Simulation summary

rSCAN gives HfZrGeSiO8 [I-4, No. 82] (1 + 1 superlattice) an effective mass of electrons of 2.92 mₑ. DFT (PBEsol) gives InBN2 [P3m1, No. 156] an effective mass of electrons of 0.17 mₑ. DFT (PBE) gives WMoSe2S2 [P-6m2, No. 187] (2 + 2 superlattice) an effective mass of electrons of 0.63 mₑ. rSCAN gives Hf2GeSiO8 [I-4, No. 82] an effective mass of electrons of 1.42 mₑ. DFT (PBE) predicts that AlGaP2O8 [C2, No. 5] (1 + 1 superlattice) has an effective mass of electrons of 0.58 mₑ. DFT (PBE) gives hexagonal Y2O3 [P-3m1, No. 164] an effective mass of electrons of 0.79 mₑ. GLLB-SC predicts that AlGaPAs [Pmm2, No. 25] (1 + 1 superlattice) has an effective mass of electrons of 0.33 mₑ. AM05 predicts that Sr2SeS [P4/mmm] (1 + 1 superlattice) (remark: doubtful) has an effective mass of electrons of 0.39 mₑ. DFT (PBEsol) gives the magnesium tin oxide MgSnO3 [R3m, No. 160] an effective mass of electrons of 0.23 mₑ. DFT-LDA gives Cu2InGaO4 [P-3m1] (1 + 1 superlattice) an effective mass of electrons of 0.46 mₑ. RPBE predicts that CdHgZn2Se2Te2 [Pm] (1 + 1 superlattice) has an effective mass of electrons of 0.05 mₑ. DFT-LDA predicts that Mg4SSeTe2 [P4mm] has an effective mass of electrons of 0.25 mₑ. DFT (PBEsol) predicts that Ba2F2IBr [P4mm, No. 99] (1 + 1 superlattice) has an effective mass of electrons of 0.48 mₑ. DFT-LDA gives AlInPAs [R3m, No. 160] an effective mass of electrons of 0.08 mₑ. r2SCAN meta-GGA gives K2SeBr6 [Fm-3m] an effective mass of electrons of 0.36 mₑ. PBE+D3(BJ) gives ZrSnSe2S2 [P3m1, No. 156] (2 + 2 superlattice) an effective mass of electrons of 0.50 mₑ.